Task: estimate the r2SCAN result for an atomically thin sheet of ordered ZrS$_{1.5}$Se$_{0.5}$ (biaxially strained in plane by -0.8%).
Answer: ionization energy 7.00 eV

Task: estimate the PBE result for Zn$_4$MnS$_5$ (P3m1) (shear strain of +3% between the [0001] and [1$\bar{1}$00] directions).
Answer: largest spin moment on one atom 4.198 μB, energy relative to the unstrained cell 1.343 meV/atom and shear stress 0.700 GPa

Q: What does PET-OMat-S (machine-learned potential) give for CoAg3Cu2 (P4mm) (remark: without LO-TO splitting)?
A: The highest zone-center phonon is 227 cm⁻¹.

Q: What does GFN1-xTB (tight binding) give for Ge$_3$Si$_2$C (P3m1) (-1.5% (0001) biaxial strain, out-of-plane dimension fixed)?
A: The density of states within about 0.2 eV of the Fermi level is 0.095 states/eV per atom, the energy relative to the unstrained cell is 5.458 meV/atom and the mean in-plane stress, positive in tension is -3.046 GPa.